DFT (PBE) run on ordered Sn0.5Ge0.5O2(100) surface in P-421m, 9.3 Å film finished: EA = 6.47 eV
SevenNet-0 (machine-learned potential) run on Nb2Cr2CN in P4mm finished: stiffness matrix element C44 = 62.63 GPa, Poisson's ratio from the Hill-averaged bulk and shear moduli = 0.371, longitudinal sound velocity vl (polycrystalline) = 6.769 km s⁻¹, transverse sound velocity vt of the polycrystalline aggregate = 3.060 km s⁻¹, elastic Debye temperature θD = 457.7 K
HSE06@PBE run on w-AlN(10-10) surface, 10.8 Å film finished: computed minimum direct band gap = 3.967 eV; vs experiment: bulk AlN (wurtzite, P63mc): band gap = 6.2 eV (300 K, direct)
vdW-DF-cx run on nickeline (NiAs) in P63/mmc, (11-20) surface, 3.6 Å film (remark: doubtful: it includes the strain energy of another functional's geometry) finished: surface formation energy = 0.93 J/m2
DFT (PBE) run on rock-salt SnTe in Fm-3m, (110) surface, 13.6 Å film finished: nearest-neighbor distance averaged over all atoms = 3.016 Å, slab thickness between the outermost nuclei = 11.56 Å, minimum distance between any two atoms = 3.004 Å
r2SCAN meta-GGA run on Ti2HfCN2 in P-3m1, (10-10) surface, 8.0 Å film finished: work function φ = 4.08 eV
DFT (PBE) run on In in I4/mmm, (110) surface, 17.1 Å film finished: work function φ = 3.77 eV; vs experiment: In (tetragonal, I4/mmm): work function = 4.12 eV
PBE+D3(BJ) run on epsilon-InSe in P-6m2, sheet, 3 layers finished: cleavage energy Ecl = 0.31 J/m2
r2SCAN meta-GGA run on Mg2Sn, (111) surface slab, about 12 Å thick, with Hg for the outermost Mg finished: electronic density of states near the Fermi level (within about 0.2 eV) = 0.131 states/eV per atom
DFT-LDA run on TaMoS4 in P-3m1, neutral missing sulfur atom (site 2 of 4), 36-atom cell, from the pure elements (remark: doubtful: it includes the strain energy of another functional's geometry) finished: E_f = 3.38 eV
SevenNet-0 (machine-learned potential) run on ordered Mg0.6Zn0.4O(100) surface in C2/m, 17.5 Å film finished: surface formation energy = 2.22 J/m2
DFT-LDA run on Cr3Te in Fm-3m finished: electronic density of states near the Fermi level (within about 0.2 eV) = 1.250 states/eV per atom, mean carrier speed at the Fermi energy = 2.521 10⁵ m/s, spin polarisation in the vicinity of the Fermi level = 43.61 %, maximum local spin moment = 1.375 μB